When Br₂ClI (space group C2/m, #12) ((001) in-plane biaxial strain of +3%, no out-of-plane cell relaxation) is calculated with LDA, the computed energy gap is 1.20 eV. We ran MS-B86bl on Ag₂Zn₃ (space group R3̄m, #166) and found that its cell volume per atom is 15.3 Å3/atom. We ran PET-OMAD-S (machine-learned potential) on NScY₂Zn (space group P4/mmm, #123) (remark: without LO-TO splitting) and found that its ω_max(Γ) is 459 cm⁻¹. We ran BLYP on Mg₄SSe₃ (space group Pm3̄m, #221) (+1.6% [110] uniaxial strain) and found that its cell volume per atom is 21.5 Å3/atom. When Mg₂SSe (space group I4̄2d, #122) ((001) in-plane biaxial strain of -3%, no out-of-plane cell relaxation) is calculated with HSE06, the computed energy gap is 4.33 eV. We ran r2SCAN on B₂Rh₃Sc (space group P6/mmm, #191) (shear strain of +1.5% between the [0001] and [11̄00] directions) and found that its computed energy gap is 0.00 eV. We ran BEEF-vdW on AgAsGa₂Se₂ (space group I4̄m2, #119) and found that its lowest zone-center optical phonon frequency (negative if imaginary) is 17.65 cm⁻¹. We ran MACE-MPA-0 (machine-learned potential) on AsLi₂O₈PSr₂ (space group Amm2, #38) and found that its lowest zone-center optical phonon frequency (negative if imaginary) is -151.2 cm⁻¹. When CuLaLu₂ (space group P4mm, #99) is calculated with PET-OMat-S (machine-learned potential), the cell volume per atom is 26.8 Å3/atom. We ran rVV10 on GaGe₂SbSe₅ (space group P3m1, #156) and found that its computed energy gap is 0.00 eV. When CdI2-type HfSe₂ (uniaxial ε_[112̄0] = -2.4%, ε⊥ = 0) is calculated with rev-vdW-DF2 (remark: without LO-TO splitting), the ω_max(Γ) is 220 cm⁻¹. When Ge₃IrSr (space group I4mm, #107) (lattice fixed to that of SrNiGe₃) is calculated with r2SCAN+rVV10, the electronic density of states near the Fermi level (within about 0.2 eV) is 0.311 states/eV per atom. We ran PET-OMAD-S+D3(BJ) (machine-learned potential) on BeS (space group P4/nmm) and found that its ω_max(Γ) of the simulation cell is 698.6 cm⁻¹. When Gd₃SeTe₂ (space group P3̄m1, #164) is calculated with HSE06+SOC (remark: not the ground state), the magnetization M is 3.58 μB/atom. We ran LAK on L12 Fe₃Ga (-2% equibiaxial strain in (001)) and found that its computed energy gap is 0.00 eV. When Cu₂Ga₂ScY (space group P3̄m1, #164) is calculated with r2SCAN+SOC, the cell volume per atom is 17.8 Å3/atom.